With r²SCAN, we obtain for the H–N complex (H_i–N_S) in 2H-tungsten disulfide (2H phase, at the experimental lattice parameters, q = 0) (remark: such values missed their lab check, which had only other elements) a mean initial-state W 4f binding energy shift of 3 atoms at 2.4 Å from the defect centre, relative to the pristine crystal of 0.05 eV, a mean initial-state S 2p binding energy shift of 6 atoms at 3.1 Å from the defect centre, relative to the pristine crystal of -0.05 eV, an initial-state chemical shift of the sulfur 2p binding energy for one atom 3.2 Å from the centre of the defect, referenced to the perfect lattice of -0.04 eV, a mean initial-state S 2p binding energy shift of 3 atoms at 3.5 Å from the defect centre, relative to the pristine crystal of 0.04 eV and an initial-state chemical shift of the tungsten 4f binding energy for one atom 4.0 Å from the centre of the defect, referenced to the perfect lattice of -0.04 eV.
Calculations on the P–N complex (PSe–NSe) in 2H-tungsten diselenide (2H phase, at the experimental lattice parameters, q = 0) with r²SCAN (remark: such values missed their lab check, which had only other elements) yield an initial-state chemical shift of the tungsten 4f binding energy for one atom 1.5 Å from the centre of the defect, referenced to the perfect lattice of 0.00 eV, an initial-state chemical shift of the tungsten 4f binding energy for one atom 2.7 Å from the centre of the defect, referenced to the perfect lattice of 0.06 eV, an initial-state chemical shift of the tungsten 4f binding energy for one atom 2.8 Å from the centre of the defect, referenced to the perfect lattice of -0.26 eV, an initial-state ΔEB(Se 3d), defective minus perfect crystal, for a single atom 2.8 Å from the defect centre (lower signed value of 2 site types there) of -0.15 eV, an initial-state ΔEB(Se 3d) w.r.t. perfect crystal (one atom at r = 2.8 Å from defect center, higher-valued of 2 site types at this r) of -0.02 eV and an initial-state chemical shift of the selenium 3d binding energy for one atom 3.3 Å from the centre of the defect, referenced to the perfect lattice of -0.12 eV.